Calculated properties

Al$_{3}$O$_{20}$P$_{6}$Rb [C222$_{1}$] by DFT (r2SCAN) → stiffness coefficient c$_{11}$ 130 GPa, stiffness coefficient c$_{12}$ 18.8 GPa, stiffness coefficient c$_{13}$ 31.6 GPa, stiffness coefficient c$_{22}$ 124 GPa, stiffness coefficient c$_{23}$ 21.9 GPa, stiffness coefficient c$_{33}$ 166 GPa
N$_{2}$P$_{5}$Sr$_{12}$ [C2/m] by r²SCAN+rVV10 → stiffness coefficient c$_{44}$ 10.3 GPa, stiffness coefficient c$_{55}$ 23.9 GPa, stiffness coefficient c$_{66}$ 16.6 GPa, stiffness coefficient c$_{15}$ -2.3 GPa, stiffness coefficient c$_{25}$ 0.1 GPa, stiffness coefficient c$_{35}$ 2.3 GPa
Ru$_{2}$Y$_{3}$Zn$_{9}$ [Immm] by DFT (r2SCAN) → stiffness coefficient c$_{44}$ 18.2 GPa, stiffness coefficient c$_{55}$ 50.9 GPa, stiffness coefficient c$_{66}$ 58.2 GPa
Ge$_{4}$Pt$_{2}$Y$_{3}$ [C2/m] by DFT (r2SCAN) → stiffness coefficient c$_{11}$ 160 GPa, stiffness coefficient c$_{12}$ 79.3 GPa, stiffness coefficient c$_{13}$ 70.7 GPa, stiffness coefficient c$_{22}$ 204 GPa, stiffness coefficient c$_{23}$ 86.3 GPa, stiffness coefficient c$_{33}$ 164 GPa
CuGaNiSr [R3m] by DFT (r2SCAN) → stiffness coefficient c$_{11}$ 158 GPa, stiffness coefficient c$_{12}$ 62.4 GPa, stiffness coefficient c$_{13}$ 21.1 GPa, stiffness coefficient c$_{33}$ 104 GPa, stiffness coefficient c$_{44}$ 13.5 GPa, stiffness coefficient c$_{14}$ 0.3 GPa
GaInO$_{5}$Zn$_{2}$ [Cm] by DFT (r2SCAN) → stiffness coefficient c$_{46}$ -0.3 GPa
CoGeMgRh [F-43m] by DFT (r2SCAN) → stiffness coefficient c$_{11}$ 219 GPa, stiffness coefficient c$_{12}$ 113 GPa, stiffness coefficient c$_{44}$ 85.7 GPa
Al$_{5}$La$_{3}$O$_{12}$ garnet by DFT (r2SCAN) → stiffness coefficient c$_{11}$ 308 GPa, stiffness coefficient c$_{12}$ 104 GPa, stiffness coefficient c$_{44}$ 90.2 GPa
SrSi [Cmcm] by DFT (r2SCAN) → stiffness coefficient c$_{44}$ 27.8 GPa, stiffness coefficient c$_{55}$ 41.1 GPa, stiffness coefficient c$_{66}$ 34.5 GPa
Ag$_{5}$F$_{8}$Sc [C2] by DFT (r2SCAN) → stiffness coefficient c$_{46}$ -0.6 GPa
Pt$_{6}$TaV [P4/mmm] by DFT (r2SCAN) → stiffness coefficient c$_{11}$ 372 GPa, stiffness coefficient c$_{12}$ 203 GPa, stiffness coefficient c$_{13}$ 205 GPa, stiffness coefficient c$_{33}$ 366 GPa, stiffness coefficient c$_{44}$ 139 GPa, stiffness coefficient c$_{66}$ 143 GPa
CaMgZn [Pnma] by DFT (r2SCAN) → stiffness coefficient c$_{11}$ 59.6 GPa, stiffness coefficient c$_{12}$ 32.0 GPa, stiffness coefficient c$_{13}$ 22.2 GPa, stiffness coefficient c$_{22}$ 50.5 GPa, stiffness coefficient c$_{23}$ 35.3 GPa, stiffness coefficient c$_{33}$ 54.6 GPa
Hf2MoIn [P4/mmm] by DFT (r2SCAN) → stiffness coefficient c$_{11}$ 226 GPa, stiffness coefficient c$_{12}$ 96.3 GPa, stiffness coefficient c$_{13}$ 98.3 GPa, stiffness coefficient c$_{33}$ 165 GPa, stiffness coefficient c$_{44}$ 65.2 GPa, stiffness coefficient c$_{66}$ 71.0 GPa
ordered Cs$_{0.5}$Li$_{0.5}$Cl [P4/nmm] by r²SCAN+rVV10 → stiffness coefficient c$_{11}$ 36.0 GPa, stiffness coefficient c$_{12}$ 29.8 GPa, stiffness coefficient c$_{13}$ 6.2 GPa, stiffness coefficient c$_{33}$ 44.2 GPa, stiffness coefficient c$_{44}$ 4.4 GPa, stiffness coefficient c$_{66}$ 27.9 GPa
C2H10CeCl3O3 [P-1] by r²SCAN+rVV10 → stiffness coefficient c$_{45}$ -0.1 GPa, stiffness coefficient c$_{46}$ 0.7 GPa, stiffness coefficient c$_{56}$ -0.4 GPa
Al$_{7}$Au$_{3}$Dy [R-3c] by DFT (r2SCAN) → stiffness coefficient c$_{11}$ 186 GPa, stiffness coefficient c$_{12}$ 75.4 GPa, stiffness coefficient c$_{13}$ 66.7 GPa, stiffness coefficient c$_{33}$ 245 GPa, stiffness coefficient c$_{44}$ 83.2 GPa, stiffness coefficient c$_{14}$ -1.9 GPa